Calculated properties

MgScZnIn (space group F-43m); r2SCAN+SOC; DOS near EF (about ±0.2 eV): 0.342 states/eV per atom; average band velocity magnitude at EF: 5.622 10⁵ m/s
Mg4IrCu2 (0001) (space group R-3m), 21.1 Å film; TASK; DOS near EF (about ±0.2 eV): 0.459 states/eV per atom